{"formula": "hexagonal dilithium peroxide", "sg": "P6_3/mmc", "case": "+1% isotropic strain within the (11-20) plane", "xc": "BEEF-vdW", "E(ε) − E(0) [meV/atom]": 0.577, "average of the two in-plane principal stresses (tension taken as positive) [GPa]": 1.612}